formula & space group & case & method & remark & isotropic ¹⁷⁷Hf hyperfine coupling a [MHz] & axial ¹⁷⁷Hf hyperfine coupling b (A∥ = a + 2b) [MHz] \\
\hline
monoclinic hafnium dioxide & P21/c & Y_Hf–Li_i center, charge -1, spin 1/2, about C1 symmetry, nucleus: Hf with 7 O at 2.05 to 2.26 Å, 5.62 Å from the atom with the most spin & PBEsol on HSE06 geometries & hardly checked against measurements for such a metal; this charge is never the stable one; the orbital term is left out, and may be large; the isotropic part lacks core polarization & 17.5 & -0.55 \\